## Cs3H2F [Immm]
PET-MAD-S 1.6+D3(BJ) (machine-learned potential) results
bulk modulus: 13 GPa

## SiSbTe3 [R-3]
rVV10 results
bulk modulus: 27 GPa

## AgSnBi [R-3m]
PBEsol results
bulk modulus: 44 GPa

## K2TeI4 [I4/mmm]
r²SCAN results
bulk modulus: 10 GPa

## Nb4AlB [P4/mcc]
MACE-MPA-0 (machine-learned potential) results
bulk modulus: 199 GPa

## WTiO4 [Pmc21]
PBEsol results
bulk modulus: 40 GPa

## LaTa2Ir2 [I4/mmm]
PET-OMat-S (machine-learned potential) results
bulk modulus: 146 GPa

## ScMnRh2 [Fm-3m]
SevenNet-l3i5 (machine-learned potential) results
bulk modulus: 147 GPa

## VRu2Zn [Immm]
r²SCAN results
bulk modulus: 250 GPa

## NaSrAs [F-43m]
MACE-MPA-0 (machine-learned potential) results
bulk modulus: 31 GPa

## ordered Hf0.5Zr0.5Ag [P4mm]
HSE12 results
bulk modulus: 117 GPa

## Hf4ZnInC2 [P-6m2]
PBEsol results
bulk modulus: 135 GPa

## Mn2Fe4Ga2C [P4/mmm]
HSE06 results
bulk modulus: 101 GPa

## Zr3Nb2MoN6 [P-6m2]
PET-OMAD-S (machine-learned potential) results
bulk modulus: 266 GPa

## NiZn5 [Amm2]
SevenNet-l3i5 (machine-learned potential) results
bulk modulus: 102 GPa

## SrPdAgAs2 [P4/nmm]
PBEsol results
bulk modulus: 87 GPa